Simulation summary

I2 stacking fault on (0001) in a random wurtzite Ga0.75Sc0.25N alloy, no segregation by r²SCAN → expansion normal to the fault 0.078 Å
Y- and Ta-codoped o-ZrO2 (Pca2₁), Y at 6.25% and Ta at 6.25% of the cation sublattice, stress-free, one Zr28Y2Ta2O64 SQS, most favourable unconstrained ferroelectric reversal path identified in a cell of 32 f.u. by PBEsol (remark: not checked against measurements) → switching barrier 31.7 meV per formula unit